First-principles data

2×1-reconstructed clean Si(001) surface at −1.5% biaxial in-plane strain, neutral S atom on Si's site, in-plane supercell area 2.29 nm² by r²SCAN+rVV10 (remark: includes a rearrangement of the surface) → average length of the S–host bonds in the fourth atomic layer, directly beneath a dimer row 2.20 angstrom